Computed values

HgSiCSe (space group R3m), ultrathin sheet, 1-layer slab
functional: PBE+D3(BJ)
average nearest-neighbour interatomic distance: 2.071 Å
geometric thickness (center to center of the outermost atoms): 3.291 Å
lattice constant a: 3.806 Å

beta-Si3N4 (space group P6_3/m), (0001) face, 7.3 Å thick film
functional: CHGNet 0.3.0+D3(BJ) (machine-learned potential)
γ_surf: 2.67 J m-2
observed: Si3N4 (phase not stated): mean surface energy = 1.8 J/m² (clean powder)

HfTi4N5 (space group Immm), (0 0 1) face, 22.7 Å thick film
functional: DFT (LDA)
electronic density of states near the Fermi level (within about 0.2 eV): 0.426 states/eV per atom

TaW3 (space group Cmmm)
functional: PET-OMat-S (machine-learned potential)
lowest zone-centre optic mode frequency (negative when imaginary): 92.27 cm-1